Computed values

an AlAgYLa(110) slab in F-43m, no. 216 (d_slab = 10.4 Å) was studied in DFT-HSE06, where its electronic density of states near the Fermi level (within about 0.2 eV) equals 0.547 states/eV per atom.
Within DFT-PBEsol, a lanthanum ytterbium oxide perovskite(100) slab (d_slab = 12.0 Å) is found to have an electronic density of states near the Fermi level (within about 0.2 eV) of 2.523 states/eV per atom.